DFT results

With HSE06 on r²SCAN geometries, we obtain for W on Si's site at the C core of the 90° Shockley partial in SiC [F-43m] (Burgers vector 1/6⟨112⟩, line along ⟨110⟩, glide plane (111), core structure: glide set, with the double-period reconstruction, one defect per 12.3 Å of line) (remark: not checked against measurements) an equilibrium charge state q at the dislocation core for EF = E_VBM + Eg/2 of 0.00 e, a most stable charge state in the bulk with the Fermi level at mid-gap of 1 e, a core-site defect level (+2/0) above bulk Ev of 0.76 eV, a core-site defect level (0/-1) above bulk Ev of 2.20 eV, an ε(+2/+1) − E_VBM in the bulk of 1.10 eV and an ε(+1/0) − E_VBM in the bulk of 1.76 eV.

Calculations on Nb_Ge in diamond-cubic Ge [#227] (relaxed off-site Nb, interstitial–vacancy-like configuration, defect charge +1) with PBEsol (remark: rough, as its electronic state depends on the k-points; the host's gap nearly or wholly closes in this functional; rough, as an atom is too loosely held to be harmonic; the force constants are rough; sensitive to a small gap between the defect's levels) yield a longitudinal spring constant between niobium and its nearest germanium atom among the neighbors of its relaxed and initial positions of 7.8 eV/Å², a Nb–Ge stretching force constant for the 2nd to 3rd nearest Ge atoms among the neighbors of Nb and of its initial site of 5.8 eV/Å², a Nb–Ge bond-stretching force constant (4th to 6th closest Ge atoms among the neighbours of Nb and of its original site) of 4.8 eV/Å², a Nb–Ge bond-stretching force constant (7th to 8th closest Ge atoms among the neighbours of Nb and of its original site) of 1.8 eV/Å², a k_stretch(Nb–Ge) for the 9th closest Ge to Nb among those adjacent to it or to its initial site of 1.6 eV/Å² and a k_stretch(Nb–Ge) for the 10th closest Ge to Nb among those adjacent to it or to its initial site of 0.4 eV/Å².

Calculations on the Si(SiH3)(OH)2-SiH3 + HO2⁻ reaction in water (Si–Si bond oxidation, silicon cluster model) (1 further explicit water, etchant at 1 mol/L, an alternative to the lowest path found, multistep oxidation) with LC-ωPBE-D3(BJ)/SMD//B3LYP-D4 (remark: this method missed its lab check; with so few waters the barrier may be far off) yield a largest free energy barrier at 25 °C measured from the reactants or any preceding minimum of 38.7 kJ/mol.

Calculations on the etch step (*As)(*Br)GaBr2 → the surface without it + GaBr3(g) (GaBr3 leaving; once the site has reacted with 3 Br2) on bare In0.5Ga0.5As(110) (1.46 nm² cell) with r²SCAN+rVV10 (remark: the alloy is an ordered stand-in) yield a zero-point contribution to the reaction energy, to separated products of -0.02 eV.